Simulation summary

[HSE] Co4Cu [#87], (100) surface plane, film 8.2 angstroms in thickness (remark: doubtful: it includes the strain energy of another functional's geometry): surface energy = 1.70 J/m2
[r²SCAN+rVV10] IrCoGa2 [#123], (110) surface plane, film 8.3 angstroms in thickness: surface energy = 1.85 J/m2
[r²SCAN] Ti3NiS6 [#148], (11-20) surface plane, film 5.8 angstroms in thickness: surface energy = 0.65 J/m2
[GGA-PBEsol] PtNi2Al3 [P-3m1], (10-10) surface, 7.2 Å film: surface energy = 1.90 J/m2
[r²SCAN] ScNbSi [P4/nmm], (100) surface, 9.6 Å film: surface energy = 2.07 J/m2
[HISS] Ta3W5 [P4/mmm], (110) surface, 4.5 Å film (remark: doubtful: it includes the strain energy of another functional's geometry): surface energy = 3.65 J/m2
[r²SCAN+rVV10] Co2V2O7 (cobalt pyrovanadate) [#12], (010) surface plane, film 4.2 angstroms in thickness: surface energy = 0.89 J/m2
[MACE-MPA-0 (machine-learned potential)] La3RhPt2In3 [P-62m], (10-10) surface, 13.3 Å film: surface energy = 0.91 J/m2
[PET-MAD-S 1.6 (machine-learned potential)] CaPt2Ga2 [#129], (100) surface plane, film 8.2 angstroms in thickness: surface energy = 1.10 J/m2
[PET-OMat-S (machine-learned potential)] Ti3Ru3Ni2Al2 [Amm2], (010) surface, 6.2 Å film: surface energy = 2.09 J/m2
[HSE] TiIrZn2 [#216], (110) surface plane, film 12.9 angstroms in thickness (remark: doubtful: it includes the strain energy of another functional's geometry): surface energy = 1.64 J/m2
[PET-OMat-S+D3(BJ) (machine-learned potential)] PdZnF6 [R-3], (11-20) surface, 7.5 Å film: surface energy = 0.82 J/m2